{"formula": "Y4Si3Ge", "sg": "Cm, No. 8", "xc": "MACE-MPA-0 (machine-learned potential)", "formation energy per atom [eV/atom]": -0.9}
{"formula": "Sc3Co6In2Ga", "sg": "C2/m, No. 12", "xc": "r²SCAN+rVV10", "formation energy per atom [eV/atom]": -0.2}
{"formula": "InGeSn4Te6", "sg": "C2/m", "xc": "TM", "remark": "doubtful: it includes the strain energy of another functional's geometry", "formation energy per atom [eV/atom]": -0.2}
{"formula": "Ag2CoAl3", "sg": "P4/mmm, No. 123", "xc": "PET-OMat-S (machine-learned potential)", "formation energy per atom [eV/atom]": -0.2}
{"formula": "Ti3RuPd4", "sg": "P4/mmm, No. 123", "xc": "vdW-DF-cx", "remark": "doubtful: it includes the strain energy of another functional's geometry", "formation energy per atom [eV/atom]": -0.7}
{"formula": "MgCuInTe2S", "sg": "Cm, No. 8", "xc": "r2SCAN", "formation energy per atom [eV/atom]": -0.7}
{"formula": "Ga2PSb", "sg": "I-42d, No. 122", "xc": "SCAN", "remark": "doubtful: it includes the strain energy of another functional's geometry", "formation energy per atom [eV/atom]": -0.3}
{"formula": "Mo4Se3", "sg": "R-3m", "xc": "LDA", "formation energy per atom [eV/atom]": 0.1}
{"formula": "In3PSb2", "sg": "P3m1, No. 156", "xc": "r²SCAN+SOC", "formation energy per atom [eV/atom]": -0.2}
{"formula": "SrCaF4", "sg": "R-3m, No. 166", "xc": "r2SCAN", "formation energy per atom [eV/atom]": -4.2}
{"formula": "CsCl3", "sg": "R-3m, No. 166", "xc": "LDA", "formation energy per atom [eV/atom]": -1.2}
{"formula": "SrMg3La2", "sg": "P4/mmm, No. 123", "xc": "r2SCAN", "formation energy per atom [eV/atom]": -0.1}
{"formula": "ZrTa3Ge2", "sg": "Fmm2", "xc": "r²SCAN+SOC", "formation energy per atom [eV/atom]": -0.4}
{"formula": "Ba2SrMg2Sb4", "sg": "C2/m, No. 12", "xc": "r²SCAN+rVV10", "formation energy per atom [eV/atom]": -1.1}
{"formula": "Zn2Sn2SSe2Te", "sg": "Pmm2, No. 25", "xc": "MS-B86bl", "remark": "doubtful: it includes the strain energy of another functional's geometry", "formation energy per atom [eV/atom]": -0.2}
{"formula": "PtNiGe2Si2", "sg": "R-3m, No. 166", "xc": "SevenNet-0 (machine-learned potential)", "formation energy per atom [eV/atom]": -0.3}
{"formula": "CdSn2O2Br2", "sg": "C2/m", "xc": "r²SCAN+rVV10", "formation energy per atom [eV/atom]": -1.3}
{"formula": "digallium triselenide", "sg": "C2/m, No. 12", "xc": "vdW-DF2", "formation energy per atom [eV/atom]": -0.5, "measured": "Ga2Se3 (phase not stated): formation enthalpy = -406 kJ/mol (298 K, emf cell)"}
{"formula": "GaAl3SbAs3", "sg": "P3m1, No. 156", "xc": "r2SCAN", "formation energy per atom [eV/atom]": -0.5}
{"formula": "HfZr4TiSn2", "sg": "C2/m, No. 12", "xc": "LDA", "remark": "doubtful: it includes the strain energy of another functional's geometry", "formation energy per atom [eV/atom]": -0.3}
{"formula": "TaMo4N5", "sg": "Amm2", "xc": "r2SCAN", "formation energy per atom [eV/atom]": -0.6}
{"formula": "RuAgZnSn", "sg": "F-43m, No. 216", "xc": "r²SCAN+SOC", "formation energy per atom [eV/atom]": 0.1}
{"formula": "Hf2SnS4Se2", "sg": "P-3m1", "xc": "vdW-DF-cx", "formation energy per atom [eV/atom]": -1.3}
{"formula": "SrGdZn2Ga2", "sg": "P-3m1", "xc": "PBEsol", "formation energy per atom [eV/atom]": -0.5}
{"formula": "Sr2LaAgF8", "sg": "I4/mmm", "xc": "PBEsol", "formation energy per atom [eV/atom]": -3.5}
{"formula": "NaLaSe2", "sg": "P-3m1, No. 164", "xc": "r2SCAN", "formation energy per atom [eV/atom]": -2.0}
{"formula": "La2Pb2SO3Cl2", "sg": "Pm, No. 6", "xc": "r2SCAN", "formation energy per atom [eV/atom]": -2.3}
{"formula": "CsRbHgF6", "sg": "P3m1", "xc": "HSE06", "formation energy per atom [eV/atom]": -1.7}
{"formula": "In5As3SO2", "sg": "Pmm2", "xc": "r2SCAN", "formation energy per atom [eV/atom]": -0.7}
{"formula": "YAg4In", "sg": "F-43m, No. 216", "xc": "r2SCAN", "formation energy per atom [eV/atom]": -0.3}
{"formula": "Hf2Al", "sg": "P63/mmc, No. 194", "xc": "PBEsol", "formation energy per atom [eV/atom]": -0.3}
{"formula": "CoGa2Al6", "sg": "P-62m, No. 189", "xc": "SevenNet-0 (machine-learned potential)", "remark": "doubtful: it relaxed to a cell whose proportions differ from the given one's by over 8%", "formation energy per atom [eV/atom]": -0.2}